formula; symmetry; system; theory; (103) surface energy γ for the lowest-energy termination at the carbon-rich limit [J/m²]; (103) work function (most stable termination, C-rich limit) [eV]
Nb3C2; Immm, No. 71; face: (1 0 3), rich: C; r²SCAN; 2.21; 3.84